Calculated properties

Compound; Space group; Theory; Remark; Energy of formation [eV per atom]
Ge1 K2 Mg1 Se4; I4̄2m, No. 121; rev-vdW-DF2; -; -0.99
C2 Ge3 Si6 Sn1; Fmm2, No. 42; HSE; -; 0.32
Ca1 Ir3 Sc2; P4/mmm, No. 123; HSE; -; -0.85
Ga5 In3 Sb8; P3m1, No. 156; r2SCAN+D3(BJ); -; -0.18
Au2 Ga2 S3 Se1; C2, No. 5; r2SCAN+rVV10; doubtful: it includes the strain energy of another functional's geometry; -0.47
MgZnCdGe3As6; P1; HSE; -; -0.19
Rb2PdS2; Immm; PET-OMat-S+D3(BJ) (machine-learned potential); -; -0.99
Ga1 In2 P1 Sb2; P3m1, No. 156; GGA-PBEsol; -; -0.10
Al1 B4 N3 P2; R3m, No. 160; r²SCAN; -; -0.62
Rb2ThAu2Se4; C2/m; r²SCAN; -; -1.22
Pb2 Sn1 Sr1 Te4; P4/mmm, No. 123; HSE; -; -0.78
wurtz-stannite AgCd₂GaSe₄; Pmn2₁, No. 31; GGA-PBEsol; -; -0.49
Ca2 Co1 Rh3; R3̄m, No. 166; PET-OMat-S (machine-learned potential); -; -0.30
Ge1 H1 Na1; P2₁/m, No. 11; r²SCAN; -; -0.17
Sr2ZnNi3Si4N2; C222; PET-OMat-S (machine-learned potential); -; -0.68
L10 ZnPt; -; HSE; -; -0.72
Te1 Ti3; Pm3̄m, No. 221; OFR2; -; -0.32
As4 Be1 Ge2 Zn1; I4̄, No. 82; PBEsol+D3(BJ); -; -0.09
As2 Co1 Hf1 Sr1; I4̄m2, No. 119; PET-OMat-S (machine-learned potential); -; -0.76
As4 Ga4 S1 Zn1; R3m, No. 160; PET-OMAD-S (machine-learned potential); -; -0.39
Al1 Ga2 Sb3; P31m, No. 157; r²SCAN; -; -0.23
Br2 Cs1 F4 Rb1 Te1; I4̄m2, No. 119; GGA-PBEsol; -; -2.06
Cl6 Sn1 Zr1; R3̄, No. 148; LDA; -; -1.69
Br2 Cl2 K1 Pd1 Rb1; P2/m, No. 10; LDA; -; -1.49
CdInNO; Pmc21; HSE; -; -0.43
Al1 Si1 Sr1; I4₁md, No. 109; PET-MAD-S 1.6 (machine-learned potential); -; -0.45
Ge1 Na2 Se4 Zn1; Pc, No. 7; optB88-vdW; doubtful: it includes the strain energy of another functional's geometry; -0.73
Al2 Mg1 Se4; I4̄, No. 82; HSE; -; -1.15
Hg1 Mg4 S2 Te3; R3m, No. 160; optB86b-vdW; doubtful: it includes the strain energy of another functional's geometry; -0.92
Co1 N2 Ti4 Zn1; Amm2, No. 38; OFR2; doubtful: it includes the strain energy of another functional's geometry; -1.15
Al5 N2 P1 Sb2; Imm2, No. 44; optB86b-vdW; doubtful: it includes the strain energy of another functional's geometry; -0.40
Na2HfWO6; R-3; LDA; -; -2.95